First-principles data

Pt5Pd4 (Immm), (010) surface, 8.3 Å film by r2SCAN -> specific surface energy 2.11 J m⁻²